Simulation summary

AuCuIn2Sn4 in #164 (-1.6% biaxial strain in the (10-10) plane) was studied in PET-OMat-S (machine-learned potential), where its energy relative to the unstrained cell equals 1.418 meV/atom and its mean in-plane stress, positive in tension equals -0.500 GPa.